Q: What does GGA-PBEsol give for HfTiMoC3 (R-3m)?
A: The bulk modulus is 291 GPa.